Compound; Space group; Case; Theory; Remark; Result
rock-salt SrS; Fm-3m; +3% biaxial strain in the (111) plane; r²SCAN; -; "total energy per atom referenced to zero strain 14.07 meV/atom; average of the two in-plane principal stresses (tension taken as positive) 2.736 GPa"
AlAs; -; +1.6% uniaxial strain along [001]; GGA-PBEsol; -; "total energy per atom referenced to zero strain 1.309 meV/atom; σ_uniaxial (tensile > 0) 1.185 GPa"
CuAu-ordered GaAlAs2; P-4m2; +1.2% biaxial strain in the (110) plane; GGA-PBEsol; -; "total energy per atom referenced to zero strain 2.138 meV/atom; average of the two in-plane principal stresses (tension taken as positive) 1.264 GPa"
delafossite AgInO2; R-3m; +4.5% biaxial strain in the (0001) plane, other dimensions held; vdW-DF-cx; -; "total energy per atom referenced to zero strain 39.09 meV/atom; average of the two in-plane principal stresses (tension taken as positive) 8.340 GPa"
cubic ZnS; -; +1.5% biaxial strain in the (001) plane; Stillinger-Weber (force field); -; "total energy per atom referenced to zero strain 2.255 meV/atom; average of the two in-plane principal stresses (tension taken as positive) 1.217 GPa"
B2 AgCd; -; -2.4% uniaxial strain along [111]; r²SCAN; doubtful; total energy per atom referenced to zero strain 4.249 meV/atom
B1 PbTe; -; +2.25% biaxial strain in the (001) plane; GGA-PBEsol; -; "total energy per atom referenced to zero strain 12.53 meV/atom; average of the two in-plane principal stresses (tension taken as positive) 2.512 GPa"
cubic perovskite KTaO3; -; +1.5% biaxial strain in the (001) plane, other dimensions held; GGA-PBEsol; -; "total energy per atom referenced to zero strain 8.558 meV/atom; average of the two in-plane principal stresses (tension taken as positive) 7.285 GPa"
strontiofluorite (SrF2); -; -1.5% biaxial strain in the (110) plane; PET-OMAD-S (machine-learned potential); -; "total energy per atom referenced to zero strain 2.912 meV/atom; average of the two in-plane principal stresses (tension taken as positive) -2.001 GPa"
ordered Sc0.5Al0.5N; P3m1, trigonal; +2.4% biaxial strain in the (0001) plane, other dimensions held; PET-OMAD-S (machine-learned potential); -; "total energy per atom referenced to zero strain 16.30 meV/atom; average of the two in-plane principal stresses (tension taken as positive) 8.387 GPa"
rock-salt TiC; Fm-3m; +1.2% biaxial strain in the (001) plane; MACE-MPA-0 (machine-learned potential); -; "total energy per atom referenced to zero strain 5.862 meV/atom; average of the two in-plane principal stresses (tension taken as positive) 7.458 GPa"
stishovite (SiO2); P42/mnm; +2% uniaxial strain along [110], other dimensions held; BKS (force field); -; "total energy per atom referenced to zero strain 6.422 meV/atom; σ_uniaxial (tensile > 0) 13.01 GPa"
rhombohedral LaAlO3; R-3c, rhombohedral; +1% biaxial strain in the (0001) plane; PET-OMat-S (machine-learned potential); -; "total energy per atom referenced to zero strain 2.801 meV/atom; average of the two in-plane principal stresses (tension taken as positive) 3.962 GPa"
rock-salt LiI; -; -1% uniaxial strain along [001]; GGA-PBEsol; -; "total energy per atom referenced to zero strain 0.355 meV/atom; σ_uniaxial (tensile > 0) -0.404 GPa"
GaAl3N4; I-42m; -4.5% biaxial strain in the (100) plane, other dimensions held; GGA-PBE; -; "total energy per atom referenced to zero strain 64.20 meV/atom; average of the two in-plane principal stresses (tension taken as positive) -22.79 GPa"
marcasite-type RuAs2; Pnnm; -0.75% biaxial strain in the (100) plane; GGA-PBEsol; -; "total energy per atom referenced to zero strain 1.921 meV/atom; average of the two in-plane principal stresses (tension taken as positive) -2.392 GPa"
SrHgO2; R-3m, rhombohedral; +1.5% biaxial strain in the (0001) plane, other dimensions held; GGA-PBEsol; -; "total energy per atom referenced to zero strain 2.843 meV/atom; average of the two in-plane principal stresses (tension taken as positive) 1.570 GPa"
NaInO2; R-3m, rhombohedral; -2.25% uniaxial strain along [0001], other dimensions held; PBE+D4; -; "total energy per atom referenced to zero strain 3.267 meV/atom; σ_uniaxial (tensile > 0) -3.333 GPa"
rock-salt NbC; -; -1.6% biaxial strain in the (001) plane; PET-OMat-S (machine-learned potential); -; "total energy per atom referenced to zero strain 12.59 meV/atom; average of the two in-plane principal stresses (tension taken as positive) -11.59 GPa"
BeZnS2; P-4m2; -3.6% uniaxial strain along [001], other dimensions held; MACE-MPA-0 (machine-learned potential); -; "total energy per atom referenced to zero strain 8.601 meV/atom; σ_uniaxial (tensile > 0) -4.514 GPa"
rock-salt BaSe; Fm-3m; -3% uniaxial strain along [111], other dimensions held; LDA+SOC; -; "total energy per atom referenced to zero strain 6.372 meV/atom; σ_uniaxial (tensile > 0) -1.974 GPa"
BeTe; F-43m, cubic; -1% uniaxial strain along [111]; GFN1-xTB (tight binding); -; "total energy per atom referenced to zero strain 1.169 meV/atom; σ_uniaxial (tensile > 0) -1.762 GPa"
MgGeN2; R-3m, rhombohedral; +1.6% uniaxial strain along [0001], other dimensions held; GGA-PBEsol; -; "total energy per atom referenced to zero strain 3.046 meV/atom; σ_uniaxial (tensile > 0) 6.725 GPa"
CdAs2; I4_122, tetragonal; -2.4% biaxial strain in the (001) plane, other dimensions held; GGA-PBEsol; -; "total energy per atom referenced to zero strain 9.205 meV/atom; average of the two in-plane principal stresses (tension taken as positive) -2.427 GPa"
ZnGeN2; R-3m, rhombohedral; +1.2% biaxial strain in the (0001) plane; PET-OMat-S (machine-learned potential); -; "total energy per atom referenced to zero strain 4.168 meV/atom; average of the two in-plane principal stresses (tension taken as positive) 5.522 GPa"
GaP; -; -1% biaxial strain in the (001) plane; GFN1-xTB (tight binding); -; "total energy per atom referenced to zero strain 1.524 meV/atom; average of the two in-plane principal stresses (tension taken as positive) -1.105 GPa"
hexagonal diamond Si; P63/mmc; +1% biaxial strain in the (0001) plane; r²SCAN; -; "total energy per atom referenced to zero strain 2.985 meV/atom; average of the two in-plane principal stresses (tension taken as positive) 2.342 GPa"
AlBNAs; R3m, rhombohedral; +0.8% biaxial strain in the (10-10) plane; LAK; -; "total energy per atom referenced to zero strain 1.763 meV/atom; average of the two in-plane principal stresses (tension taken as positive) 2.989 GPa"
half-Heusler ScNiSb; F-43m, cubic; +2.4% uniaxial strain along [001], other dimensions held; GGA-PBEsol; -; "total energy per atom referenced to zero strain 6.522 meV/atom; σ_uniaxial (tensile > 0) 4.746 GPa"
Ge; -; -0.75% biaxial strain in the (001) plane; LAK; -; "total energy per atom referenced to zero strain 1.105 meV/atom; average of the two in-plane principal stresses (tension taken as positive) -0.997 GPa"
wurtzite InN; P63mc; -1.5% biaxial strain in the (0001) plane; GGA-PBE; -; "total energy per atom referenced to zero strain 5.961 meV/atom; average of the two in-plane principal stresses (tension taken as positive) -3.792 GPa"
ZnSe; -; -2% biaxial strain in the (001) plane; Stillinger-Weber (force field); -; "total energy per atom referenced to zero strain 5.246 meV/atom; average of the two in-plane principal stresses (tension taken as positive) -1.893 GPa"